Relaxed structures from a DFT study of interstitial Li at the Si core of the basal 90° Shockley partial in SiC (P63mc)

They can include metastable forms and reference structures, such as a clean host or a free molecule. Learned potentials proposed many of the starting structures, and made any amorphous part.

The defect in the dipole's cell (C448LiSi448, charge +1), relaxed in r2SCAN:
897
Lattice="19.5304 -20.1947 -1.4829 17.7455 20.1947 1.5496 0 0 12.3107" pbc="T T T"
C 7.012 -2.978 -0.085
Si 5.335 -2.253 -0.105
C 19.106 -17.97 -0.039
Si 20.905 -17.345 -0.038
C 20.985 -15.451 -0.013
C 15.69 -15.424 -0.018
Si 17.466 -14.801 -0.011
Si 22.778 -14.828 -0.005
C 17.499 -12.908 0.011
C 22.815 -12.922 0.022
Si 15.738 -12.273 0.013
Si 21.042 -12.288 0.02
Si 26.389 -12.317 0.046
C 10.428 -10.413 0.023
C 15.736 -10.396 0.033
C 21.051 -10.393 0.04
Si 13.963 -9.777 0.033
Si 19.271 -9.761 0.041
Si 24.618 -9.752 0.049
C 8.647 -7.95 0.005
Si 10.419 -7.354 0.038
C 31.819 -5.323 0.023
Si 6.935 -4.851 -0.033
Si 28.179 -4.592 0.037
C 33.747 -2.814 -0.013
C 28.182 -2.617 0.013
Si 31.99 -2.152 -0.035
C 26.399 -10.397 0.052
C 13.94 -7.899 0.052
C 19.248 -7.865 0.061
C 24.614 -7.833 0.066
C 29.974 -7.827 0.051
Si 15.694 -7.258 0.061
Si 21.018 -7.235 0.067
Si 26.397 -7.186 0.067
C 10.412 -5.507 0.062
C 15.642 -5.375 0.087
C 20.963 -5.342 0.09
C 26.378 -5.255 0.082
Si 12.138 -4.818 0.086
Si 17.389 -4.728 0.092
Si 22.729 -4.7 0.097
C 12.083 -2.933 0.134
C 17.274 -2.835 0.118
C 22.611 -2.803 0.128
Si 15.478 -2.219 0.127
Si 20.78 -2.189 0.122
Si 26.103 -2.152 0.115
C 20.572 -0.304 0.142
Si 18.763 0.323 0.132
Si 10.32 -2.406 0.157
C 15.253 -0.334 0.155
Si 13.425 0.279 0.2
Si 24.034 0.37 0.198
C 25.84 -0.233 0.314
C 9.897 -0.573 0.453
Li 27.742 -0.789 0.739
C 8.31 -0.557 1.1
C 29.623 -0.207 1.283
C 4.439 -2.875 1.446
Si 7.891 -2.39 1.441
Si 2.717 -2.213 1.448
C 2.933 -0.318 1.408
Si 4.762 0.293 1.362
Si 31.423 0.387 1.418
C 4.94 2.184 1.427
Si 6.779 2.767 1.437
Si 18.249 -17.332 1.503
C 23.658 -15.471 1.529
C 18.329 -15.442 1.524
Si 14.835 -14.775 1.525
Si 20.112 -14.812 1.53
C 14.856 -12.894 1.547
Si 13.092 -12.268 1.55
Si 7.766 -7.348 1.538
C 7.78 -5.493 1.521
C 31.05 -2.783 1.53
Si 34.68 -2.186 1.522
Si 29.301 -2.139 1.534
C 34.884 -0.292 1.483
Si 36.69 0.334 1.496
C 31.587 2.275 1.492
Si 33.367 2.884 1.507
Si 28.166 3.037 1.525
C 6.821 4.676 1.493
C 28.178 4.876 1.538
Si 29.951 5.459 1.536
Si 10.431 10.434 1.544
C 15.801 12.309 1.529
C 21.1 12.284 1.533
Si 17.586 12.931 1.526
Si 22.871 12.889 1.535
Si 12.246 12.967 1.526
C 17.647 14.824 1.504
C 22.909 14.764 1.51
Si 14.108 15.481 1.5
Si 19.438 15.452 1.499
C 19.558 17.349 1.467
Si 17.817 17.995 1.466
C 20.151 -12.914 1.554
C 25.488 -12.946 1.577
Si 18.384 -12.283 1.555
Si 23.712 -12.297 1.567
C 13.087 -10.404 1.567
C 18.388 -10.395 1.575
C 23.724 -10.39 1.584
Si 11.313 -9.803 1.565
Si 16.613 -9.764 1.576
Si 21.94 -9.758 1.583
Si 27.291 -9.751 1.594
C 11.301 -7.943 1.577
C 16.586 -7.875 1.597
C 21.925 -7.854 1.603
C 27.296 -7.819 1.602
Si 13.053 -7.296 1.593
Si 18.349 -7.244 1.603
Si 23.702 -7.218 1.608
Si 29.082 -7.18 1.59
C 13.018 -5.424 1.62
C 18.292 -5.356 1.627
C 23.657 -5.317 1.63
C 29.098 -5.238 1.578
Si 9.542 -4.916 1.602
Si 14.75 -4.752 1.63
Si 20.048 -4.716 1.634
Si 25.433 -4.666 1.639
Si 30.943 -4.686 1.564
C 10.51 2.085 1.649
C 21.246 2.23 1.649
C 26.419 2.424 1.645
Si 12.303 2.769 1.648
Si 17.697 2.838 1.642
Si 22.98 2.88 1.649
C 12.237 4.672 1.605
C 17.614 4.726 1.613
C 22.92 4.762 1.612
Si 8.627 5.286 1.561
Si 14.02 5.331 1.604
Si 19.377 5.366 1.609
Si 24.659 5.439 1.597
C 8.636 7.219 1.555
C 13.992 7.239 1.579
C 19.339 7.258 1.584
C 24.642 7.305 1.577
C 29.954 7.324 1.557
Si 12.204 7.862 1.57
Si 17.558 7.879 1.579
Si 22.867 7.898 1.58
Si 28.18 7.927 1.561
C 12.207 9.777 1.551
C 17.551 9.771 1.557
C 22.856 9.768 1.563
Si 15.777 10.406 1.551
Si 21.088 10.398 1.556
Si 26.396 10.384 1.566
C 9.557 -3.086 1.667
C 14.65 -2.859 1.663
C 19.929 -2.822 1.659
C 25.32 -2.763 1.684
Si 12.866 -2.26 1.683
Si 18.119 -2.202 1.658
Si 23.457 -2.16 1.679
C 17.917 -0.316 1.672
C 23.216 -0.279 1.727
Si 16.102 0.309 1.685
Si 21.409 0.34 1.685
C 15.936 2.202 1.652
C 12.576 -0.377 1.765
Si 10.704 0.186 1.893
Si 26.545 0.618 1.948
Si 7.494 0.207 2.746
Si 28.836 0.55 2.798
C 5.621 -0.359 2.873
C 19.105 -17.97 3.039
Si 20.905 -17.345 3.039
Si 6.935 -4.851 3.045
C 7.012 -2.978 2.993
Si 5.335 -2.253 2.973
C 32.24 -0.266 2.97
Si 2.077 0.321 2.955
Si 34.044 0.35 3.017
C 7.686 2.105 2.967
C 2.243 2.213 2.978
C 34.207 2.239 3.044
C 29.003 2.391 3.033
Si 4.058 2.826 2.974
Si 30.769 2.945 3.039
Si 5.931 5.331 3.033
C 14.979 14.839 3.044
C 20.291 14.808 3.043
Si 22.072 15.423 3.04
Si 16.784 15.464 3.039
C 16.901 17.362 3.012
C 20.985 -15.451 3.064
C 15.689 -15.425 3.059
Si 17.464 -14.801 3.066
Si 22.778 -14.828 3.072
C 17.499 -12.908 3.089
C 22.815 -12.922 3.099
Si 15.737 -12.275 3.09
Si 21.042 -12.288 3.098
Si 26.389 -12.317 3.123
C 10.428 -10.413 3.101
C 15.735 -10.397 3.11
C 21.051 -10.392 3.118
C 26.399 -10.397 3.13
Si 13.963 -9.777 3.11
Si 19.271 -9.761 3.118
Si 24.618 -9.751 3.127
C 8.647 -7.95 3.083
C 13.94 -7.9 3.129
C 19.248 -7.865 3.139
C 24.614 -7.832 3.143
C 29.974 -7.827 3.13
Si 10.419 -7.354 3.115
Si 15.694 -7.258 3.139
Si 21.019 -7.234 3.145
Si 26.398 -7.186 3.146
C 10.412 -5.507 3.14
C 31.819 -5.324 3.108
Si 28.18 -4.592 3.118
C 33.749 -2.814 3.071
C 28.184 -2.611 3.078
Si 31.993 -2.154 3.064
Si 9.545 2.692 3.139
C 9.528 4.627 3.119
C 14.935 4.71 3.15
C 25.541 4.846 3.14
C 30.81 4.816 3.068
Si 11.32 5.296 3.134
Si 16.708 5.353 3.146
Si 22.027 5.384 3.147
Si 27.299 5.476 3.091
C 11.311 7.22 3.111
C 16.671 7.252 3.122
C 21.995 7.268 3.123
C 27.294 7.331 3.099
Si 9.531 7.863 3.095
Si 14.884 7.871 3.115
Si 20.218 7.885 3.12
Si 25.518 7.918 3.113
C 9.537 9.788 3.083
C 14.883 9.771 3.093
C 20.207 9.768 3.099
C 25.51 9.776 3.106
Si 13.106 10.413 3.087
Si 18.438 10.403 3.092
Si 23.737 10.389 3.099
C 13.128 12.326 3.069
C 18.458 12.299 3.069
C 23.739 12.26 3.079
Si 14.923 12.941 3.065
Si 20.235 12.919 3.068
C 15.642 -5.375 3.164
C 20.964 -5.341 3.168
C 26.383 -5.26 3.161
Si 12.138 -4.818 3.163
Si 17.389 -4.728 3.17
Si 22.73 -4.698 3.177
C 12.083 -2.933 3.211
C 17.274 -2.835 3.196
C 22.609 -2.802 3.211
Si 10.32 -2.406 3.234
Si 15.478 -2.219 3.205
Si 20.781 -2.188 3.203
Si 26.217 -2.076 3.213
C 15.253 -0.334 3.232
C 20.572 -0.304 3.221
Si 18.763 0.324 3.21
C 13.244 2.171 3.2
C 18.603 2.215 3.186
C 23.862 2.263 3.196
Si 15.017 2.818 3.185
Si 20.352 2.853 3.183
Si 25.555 2.996 3.191
C 20.274 4.738 3.153
Si 13.425 0.279 3.277
Si 24.024 0.374 3.29
C 25.821 -0.216 3.408
C 9.897 -0.573 3.53
C 8.31 -0.557 4.178
C 29.617 -0.197 4.367
Si 4.762 0.293 4.44
C 4.439 -2.875 4.524
Si 7.891 -2.39 4.519
Si 2.717 -2.213 4.526
C 2.934 -0.318 4.485
Si 31.415 0.387 4.495
C 4.94 2.184 4.505
Si 6.779 2.767 4.514
C 19.558 17.349 4.545
Si 17.817 17.995 4.545
C 18.01 19.891 4.517
Si 18.249 -17.332 4.579
C 23.658 -15.471 4.607
C 18.329 -15.441 4.601
Si 14.835 -14.775 4.602
Si 20.112 -14.812 4.607
C 14.857 -12.894 4.625
C 20.151 -12.914 4.631
Si 13.092 -12.269 4.627
Si 18.383 -12.283 4.632
Si 23.713 -12.297 4.644
C 13.087 -10.405 4.645
Si 11.313 -9.803 4.643
Si 7.766 -7.348 4.615
C 7.78 -5.493 4.598
Si 30.928 -4.665 4.642
C 31.004 -2.761 4.605
Si 34.68 -2.186 4.602
Si 29.215 -2.055 4.583
C 34.884 -0.292 4.561
Si 36.69 0.334 4.573
C 31.585 2.274 4.569
Si 33.363 2.883 4.584
Si 28.163 3.025 4.602
C 6.821 4.676 4.571
C 28.178 4.87 4.615
Si 8.627 5.286 4.639
Si 29.949 5.454 4.614
C 8.636 7.219 4.633
C 29.954 7.321 4.634
Si 12.204 7.862 4.648
Si 28.18 7.926 4.639
C 12.207 9.777 4.629
C 17.551 9.771 4.635
C 22.855 9.768 4.641
Si 10.431 10.434 4.622
Si 15.777 10.406 4.629
Si 21.088 10.398 4.634
Si 26.397 10.383 4.644
C 15.801 12.309 4.608
C 21.1 12.284 4.611
Si 17.586 12.931 4.604
Si 22.872 12.888 4.612
Si 12.246 12.966 4.608
C 17.647 14.824 4.582
C 22.909 14.764 4.588
Si 14.108 15.48 4.581
Si 19.438 15.452 4.577
C 25.488 -12.945 4.654
C 18.388 -10.394 4.652
C 23.725 -10.39 4.661
Si 16.613 -9.764 4.653
Si 21.941 -9.757 4.661
Si 27.291 -9.751 4.673
C 11.301 -7.943 4.654
C 16.587 -7.875 4.674
C 21.927 -7.851 4.68
C 27.296 -7.82 4.68
Si 13.053 -7.296 4.67
Si 18.349 -7.244 4.681
Si 23.705 -7.213 4.686
Si 29.081 -7.177 4.669
C 13.018 -5.424 4.698
C 18.292 -5.356 4.705
C 23.664 -5.311 4.707
C 29.094 -5.239 4.656
Si 9.542 -4.916 4.68
Si 14.75 -4.752 4.708
Si 20.049 -4.715 4.712
Si 25.443 -4.65 4.711
C 9.557 -3.086 4.745
C 14.649 -2.859 4.741
C 19.928 -2.822 4.738
C 25.351 -2.746 4.746
Si 18.119 -2.202 4.737
C 10.51 2.085 4.726
C 15.937 2.202 4.73
C 21.245 2.23 4.728
C 26.427 2.394 4.719
Si 12.303 2.769 4.726
Si 17.698 2.838 4.72
Si 22.979 2.881 4.73
C 12.237 4.672 4.683
C 17.614 4.726 4.691
C 22.919 4.763 4.691
Si 14.02 5.331 4.682
Si 19.377 5.366 4.687
Si 24.658 5.441 4.679
C 13.992 7.239 4.657
C 19.339 7.258 4.662
C 24.641 7.306 4.657
Si 17.558 7.879 4.657
Si 22.866 7.898 4.658
Si 12.866 -2.259 4.76
Si 23.477 -2.158 4.751
C 12.576 -0.377 4.843
C 17.917 -0.316 4.75
C 23.207 -0.28 4.809
Si 16.102 0.309 4.762
Si 21.407 0.339 4.767
Si 10.704 0.186 4.97
Si 26.617 0.551 4.981
Si 7.494 0.207 5.824
Si 28.833 0.551 5.874
C 5.621 -0.359 5.95
C 32.24 -0.263 6.045
Si 2.078 0.321 6.033
C 7.686 2.105 6.044
C 19.106 -17.97 6.115
Si 20.905 -17.345 6.116
C 20.985 -15.451 6.142
C 15.69 -15.424 6.137
Si 17.465 -14.801 6.143
Si 22.778 -14.827 6.15
Si 6.935 -4.851 6.122
C 7.012 -2.978 6.071
C 33.74 -2.812 6.145
Si 5.335 -2.253 6.05
Si 31.974 -2.151 6.131
Si 34.042 0.35 6.093
C 2.243 2.213 6.056
C 34.207 2.239 6.12
C 29.009 2.395 6.114
Si 4.058 2.826 6.052
Si 30.769 2.946 6.117
C 30.812 4.817 6.146
Si 5.931 5.332 6.111
C 13.129 12.326 6.149
C 18.458 12.299 6.147
Si 14.923 12.941 6.144
Si 20.235 12.919 6.145
C 14.979 14.839 6.123
C 20.291 14.807 6.121
Si 22.072 15.423 6.118
Si 16.784 15.464 6.117
C 16.901 17.362 6.091
C 17.499 -12.908 6.167
C 22.815 -12.922 6.177
Si 15.737 -12.274 6.167
Si 21.042 -12.287 6.175
Si 26.389 -12.316 6.201
C 10.428 -10.413 6.178
C 15.735 -10.396 6.187
C 21.052 -10.391 6.195
C 26.399 -10.397 6.207
Si 13.963 -9.777 6.187
Si 19.271 -9.761 6.196
Si 24.619 -9.75 6.205
C 8.648 -7.95 6.161
C 13.94 -7.899 6.207
C 19.249 -7.864 6.216
C 24.615 -7.831 6.221
C 29.974 -7.826 6.208
Si 10.419 -7.354 6.193
Si 15.694 -7.258 6.216
Si 21.02 -7.233 6.222
Si 26.398 -7.182 6.222
C 10.412 -5.506 6.217
C 15.642 -5.375 6.242
C 20.966 -5.34 6.245
C 26.383 -5.256 6.237
C 31.815 -5.318 6.183
Si 12.138 -4.818 6.241
Si 17.388 -4.728 6.248
Si 28.179 -4.58 6.193
C 28.17 -2.602 6.156
Si 9.545 2.692 6.217
C 9.528 4.627 6.196
C 14.935 4.71 6.228
C 20.274 4.738 6.231
C 25.544 4.834 6.215
Si 11.32 5.296 6.211
Si 16.708 5.353 6.224
Si 22.027 5.384 6.226
Si 27.299 5.471 6.166
C 11.311 7.22 6.189
C 16.671 7.252 6.199
C 21.995 7.268 6.201
C 27.294 7.329 6.176
Si 9.531 7.863 6.173
Si 14.884 7.871 6.193
Si 20.218 7.885 6.198
Si 25.519 7.917 6.191
C 9.537 9.788 6.161
C 14.883 9.771 6.171
C 20.207 9.768 6.176
C 25.511 9.775 6.184
Si 13.106 10.413 6.165
Si 18.438 10.403 6.17
Si 23.737 10.388 6.177
C 23.739 12.26 6.157
Si 22.733 -4.696 6.253
C 12.083 -2.933 6.289
C 17.273 -2.835 6.273
C 22.617 -2.801 6.284
Si 10.32 -2.406 6.312
Si 15.477 -2.218 6.282
Si 20.785 -2.188 6.278
Si 26.224 -2.076 6.29
C 15.253 -0.334 6.31
C 20.571 -0.304 6.3
Si 18.763 0.323 6.289
C 13.244 2.171 6.278
C 18.603 2.215 6.264
C 23.865 2.26 6.272
Si 15.017 2.818 6.263
Si 20.352 2.853 6.261
Si 25.565 2.976 6.258
Si 13.425 0.279 6.355
Si 24.04 0.371 6.359
C 25.837 -0.22 6.468
C 9.896 -0.573 6.608
C 8.31 -0.557 7.255
C 29.626 -0.194 7.442
Si 4.762 0.293 7.517
C 4.439 -2.875 7.601
Si 7.891 -2.39 7.597
Si 2.717 -2.213 7.603
C 2.934 -0.318 7.563
C 34.886 -0.292 7.635
Si 36.691 0.333 7.649
Si 31.419 0.388 7.569
C 4.94 2.184 7.582
C 31.588 2.275 7.647
Si 6.779 2.767 7.592
C 6.821 4.676 7.649
C 19.558 17.349 7.623
Si 17.817 17.995 7.623
C 18.011 19.891 7.594
Si 18.251 -17.332 7.657
C 23.658 -15.471 7.685
C 18.33 -15.441 7.679
Si 14.836 -14.773 7.679
Si 20.113 -14.812 7.684
C 14.857 -12.892 7.703
C 20.151 -12.913 7.709
C 25.488 -12.945 7.732
Si 13.093 -12.268 7.704
Si 18.384 -12.282 7.709
Si 23.713 -12.297 7.722
C 13.088 -10.404 7.722
C 18.388 -10.394 7.73
C 23.725 -10.39 7.739
Si 11.313 -9.803 7.72
Si 16.613 -9.764 7.73
Si 21.941 -9.757 7.738
Si 27.291 -9.75 7.75
C 11.301 -7.943 7.732
Si 7.766 -7.348 7.693
Si 13.053 -7.296 7.748
Si 29.08 -7.174 7.745
C 7.779 -5.493 7.676
C 29.093 -5.235 7.733
Si 30.927 -4.662 7.718
C 31.001 -2.759 7.683
Si 34.677 -2.186 7.676
Si 29.213 -2.051 7.652
Si 33.365 2.884 7.661
Si 28.166 3.027 7.675
C 28.178 4.872 7.693
Si 8.627 5.286 7.716
Si 29.949 5.455 7.69
C 8.636 7.219 7.711
C 13.992 7.239 7.735
C 19.339 7.258 7.74
C 24.642 7.302 7.734
C 29.954 7.322 7.712
Si 12.204 7.862 7.726
Si 17.558 7.879 7.735
Si 22.867 7.897 7.736
Si 28.18 7.926 7.716
C 12.207 9.777 7.706
C 17.551 9.771 7.713
C 22.856 9.767 7.718
Si 10.43 10.435 7.7
Si 15.777 10.406 7.707
Si 21.088 10.398 7.711
Si 26.397 10.384 7.721
C 15.801 12.309 7.685
C 21.1 12.284 7.689
Si 17.586 12.93 7.682
Si 22.872 12.888 7.69
Si 12.244 12.971 7.684
C 17.647 14.824 7.66
C 22.909 14.764 7.666
Si 14.104 15.483 7.657
Si 19.438 15.452 7.655
C 16.587 -7.875 7.752
C 21.927 -7.852 7.758
C 27.296 -7.82 7.757
Si 18.349 -7.244 7.758
Si 23.705 -7.213 7.763
C 13.018 -5.424 7.776
C 18.292 -5.356 7.782
C 23.663 -5.311 7.784
Si 9.542 -4.916 7.757
Si 14.75 -4.752 7.786
Si 20.048 -4.716 7.788
Si 25.442 -4.649 7.786
C 9.557 -3.086 7.822
C 14.649 -2.859 7.819
C 19.928 -2.822 7.812
C 25.35 -2.747 7.824
Si 12.866 -2.259 7.838
Si 18.119 -2.202 7.813
Si 23.48 -2.158 7.826
C 17.916 -0.317 7.828
Si 16.102 0.309 7.84
Si 21.412 0.339 7.842
C 10.51 2.085 7.804
C 15.936 2.202 7.807
C 21.248 2.229 7.805
C 26.431 2.39 7.797
Si 12.303 2.769 7.804
Si 17.697 2.838 7.798
Si 22.983 2.879 7.804
C 12.236 4.672 7.76
C 17.613 4.726 7.768
C 22.92 4.761 7.769
Si 14.02 5.331 7.76
Si 19.376 5.366 7.765
Si 24.661 5.434 7.753
C 12.576 -0.377 7.921
C 23.217 -0.28 7.883
Si 10.704 0.186 8.048
Si 26.623 0.546 8.043
Si 7.494 0.207 8.902
Si 28.839 0.556 8.935
C 5.621 -0.359 9.028
C 7.012 -2.978 9.148
Si 5.335 -2.253 9.128
C 32.252 -0.264 9.117
Si 2.077 0.321 9.11
C 7.686 2.105 9.122
C 2.243 2.213 9.134
Si 4.058 2.826 9.129
C 19.106 -17.97 9.194
Si 20.905 -17.345 9.194
C 20.985 -15.451 9.22
C 15.692 -15.422 9.215
Si 17.467 -14.8 9.221
Si 22.778 -14.827 9.227
C 17.5 -12.907 9.244
Si 15.738 -12.273 9.245
C 8.647 -7.95 9.238
Si 6.935 -4.851 9.2
C 33.741 -2.813 9.222
C 28.169 -2.599 9.238
Si 31.978 -2.151 9.203
Si 34.05 0.35 9.168
C 34.21 2.24 9.197
C 29.011 2.4 9.191
Si 30.773 2.95 9.192
C 30.813 4.819 9.224
Si 5.931 5.332 9.189
Si 27.298 5.475 9.241
C 9.537 9.788 9.239
C 14.882 9.772 9.249
Si 13.106 10.414 9.242
Si 18.438 10.403 9.248
C 13.128 12.328 9.225
C 18.459 12.299 9.225
C 23.739 12.26 9.234
Si 14.922 12.942 9.22
Si 20.235 12.919 9.223
C 14.978 14.84 9.199
C 20.291 14.807 9.199
Si 22.072 15.423 9.195
Si 16.783 15.464 9.194
C 16.9 17.362 9.167
C 22.815 -12.922 9.255
Si 21.042 -12.288 9.252
Si 26.389 -12.316 9.279
C 10.428 -10.413 9.256
C 15.736 -10.395 9.265
C 21.051 -10.392 9.272
C 26.399 -10.397 9.285
Si 13.963 -9.776 9.265
Si 19.271 -9.761 9.273
Si 24.618 -9.751 9.282
C 13.94 -7.899 9.284
C 19.248 -7.865 9.294
C 24.614 -7.832 9.298
C 29.974 -7.825 9.285
Si 10.419 -7.354 9.271
Si 15.694 -7.258 9.294
Si 21.019 -7.234 9.3
Si 26.398 -7.184 9.298
C 10.412 -5.506 9.295
C 15.642 -5.375 9.32
C 20.964 -5.342 9.322
C 26.383 -5.259 9.313
C 31.814 -5.317 9.26
Si 12.138 -4.818 9.318
Si 17.388 -4.728 9.325
Si 22.73 -4.699 9.328
Si 28.179 -4.58 9.27
C 18.603 2.215 9.341
Si 9.545 2.692 9.294
Si 15.017 2.818 9.341
Si 20.352 2.853 9.338
Si 25.569 2.973 9.332
C 9.528 4.626 9.274
C 14.935 4.71 9.305
C 20.274 4.737 9.308
C 25.546 4.832 9.294
Si 11.32 5.296 9.289
Si 16.708 5.353 9.302
Si 22.027 5.384 9.302
C 11.31 7.22 9.266
C 16.671 7.252 9.277
C 21.995 7.268 9.278
C 27.294 7.331 9.253
Si 9.531 7.863 9.25
Si 14.884 7.872 9.271
Si 20.218 7.884 9.275
Si 25.518 7.918 9.267
C 20.207 9.767 9.254
C 25.51 9.776 9.261
Si 23.737 10.388 9.254
C 12.083 -2.933 9.367
C 17.274 -2.835 9.35
C 22.608 -2.803 9.355
Si 10.32 -2.406 9.39
Si 15.478 -2.219 9.36
Si 20.781 -2.188 9.352
Si 26.225 -2.078 9.36
C 15.253 -0.334 9.388
C 20.572 -0.305 9.375
Si 13.425 0.279 9.433
Si 18.763 0.323 9.365
Si 24.043 0.37 9.434
C 13.244 2.171 9.356
C 23.868 2.259 9.351
C 25.846 -0.222 9.545
C 9.896 -0.573 9.686
C 8.31 -0.557 10.333
C 29.646 -0.187 10.499
C 2.933 -0.318 10.641
Si 4.762 0.293 10.595
Si 31.441 0.39 10.637
Si 18.251 -17.332 10.735
C 4.439 -2.875 10.679
Si 7.891 -2.39 10.674
Si 2.717 -2.213 10.681
Si 29.221 -2.05 10.725
C 34.885 -0.291 10.716
Si 36.69 0.334 10.728
C 4.94 2.184 10.66
C 31.593 2.279 10.724
Si 6.779 2.767 10.67
Si 33.371 2.886 10.738
Si 28.168 3.044 10.743
C 6.821 4.676 10.726
C 17.647 14.824 10.737
C 22.909 14.764 10.743
Si 14.104 15.483 10.734
Si 19.438 15.452 10.732
C 19.558 17.349 10.7
Si 17.817 17.995 10.699
C 18.01 19.891 10.672
C 23.658 -15.471 10.762
C 18.33 -15.441 10.757
Si 14.841 -14.768 10.757
Si 20.113 -14.812 10.762
C 14.859 -12.89 10.78
C 20.151 -12.913 10.787
C 25.488 -12.946 10.81
Si 13.093 -12.267 10.782
Si 18.384 -12.283 10.787
Si 23.712 -12.297 10.8
C 13.088 -10.403 10.8
C 18.388 -10.394 10.808
C 23.724 -10.39 10.816
Si 11.313 -9.803 10.798
Si 16.613 -9.764 10.809
Si 21.94 -9.758 10.816
Si 27.291 -9.751 10.827
C 11.301 -7.943 10.81
C 16.586 -7.875 10.829
C 21.924 -7.854 10.836
C 27.296 -7.819 10.835
Si 7.766 -7.348 10.771
Si 13.053 -7.296 10.826
Si 18.349 -7.244 10.836
Si 23.701 -7.218 10.84
Si 29.081 -7.176 10.823
C 7.779 -5.493 10.754
C 29.093 -5.236 10.811
Si 9.542 -4.916 10.835
Si 30.928 -4.664 10.795
C 31.005 -2.758 10.761
Si 34.68 -2.186 10.752
C 12.236 4.672 10.838
C 17.613 4.726 10.846
C 22.92 4.761 10.845
C 28.178 4.881 10.769
Si 8.627 5.286 10.794
Si 14.02 5.331 10.838
Si 19.376 5.366 10.842
Si 24.66 5.437 10.828
Si 29.952 5.46 10.767
C 8.636 7.219 10.788
C 13.992 7.239 10.813
C 19.339 7.258 10.817
C 24.642 7.304 10.81
C 29.954 7.325 10.79
Si 12.204 7.863 10.803
Si 17.558 7.879 10.812
Si 22.867 7.897 10.813
Si 28.18 7.927 10.794
C 12.207 9.777 10.784
C 17.551 9.771 10.79
C 22.856 9.768 10.796
Si 10.43 10.436 10.777
Si 15.777 10.406 10.784
Si 21.088 10.398 10.789
Si 26.397 10.384 10.798
C 15.801 12.309 10.762
C 21.1 12.284 10.766
Si 17.587 12.931 10.759
Si 22.872 12.889 10.768
Si 12.244 12.972 10.761
C 13.018 -5.424 10.853
C 18.292 -5.356 10.86
C 23.657 -5.318 10.861
Si 14.75 -4.752 10.863
Si 20.048 -4.716 10.866
Si 25.433 -4.669 10.856
C 9.557 -3.086 10.9
C 14.65 -2.859 10.896
C 19.929 -2.822 10.89
C 25.318 -2.767 10.875
Si 12.866 -2.26 10.916
Si 18.119 -2.202 10.891
Si 23.455 -2.162 10.895
C 17.917 -0.317 10.905
Si 16.102 0.309 10.917
Si 21.409 0.339 10.918
C 10.51 2.085 10.882
C 15.936 2.202 10.885
C 21.247 2.229 10.882
C 26.439 2.389 10.881
Si 12.303 2.769 10.881
Si 17.697 2.838 10.875
Si 22.982 2.879 10.88
C 12.576 -0.377 10.998
C 23.215 -0.282 10.957
Si 10.704 0.186 11.126
Si 26.623 0.549 11.118
Si 7.494 0.207 11.979
Si 28.934 0.639 11.968
C 5.621 -0.359 12.106
C 32.241 -0.264 12.202
Si 2.077 0.321 12.188
Si 34.047 0.351 12.25
C 7.686 2.105 12.2
C 2.243 2.213 12.211
Si 4.058 2.826 12.207
C 16.901 17.362 12.244
C 34.209 2.24 12.276
C 29.024 2.439 12.266
Si 30.79 2.967 12.271
C 30.819 4.829 12.301
Si 5.931 5.332 12.266
Si 27.298 5.476 12.321
C 11.31 7.22 12.344
C 27.294 7.332 12.332
Si 9.531 7.863 12.328
Si 14.884 7.871 12.348
Si 25.518 7.918 12.345
C 9.537 9.788 12.316
C 14.883 9.771 12.326
C 20.207 9.768 12.332
C 25.51 9.776 12.339
Si 13.106 10.413 12.319
Si 18.438 10.403 12.325
Si 23.737 10.389 12.332
C 13.129 12.326 12.301
C 18.458 12.299 12.302
C 23.739 12.26 12.312
Si 14.923 12.941 12.297
Si 20.235 12.919 12.301
C 14.979 14.839 12.276
C 20.291 14.807 12.276
Si 22.072 15.423 12.273
Si 16.784 15.464 12.271
C 13.244 2.171 12.433
C 18.603 2.215 12.419
C 23.866 2.259 12.426
Si 9.545 2.692 12.372
Si 15.017 2.818 12.418
Si 20.352 2.853 12.415
Si 25.56 2.985 12.407
C 9.528 4.627 12.351
C 14.935 4.71 12.383
C 20.274 4.738 12.386
C 25.543 4.839 12.368
Si 11.32 5.296 12.367
Si 16.708 5.353 12.379
Si 22.027 5.384 12.379
C 16.671 7.252 12.355
C 21.995 7.268 12.355
Si 20.218 7.885 12.353
C 18.01 19.891 13.75
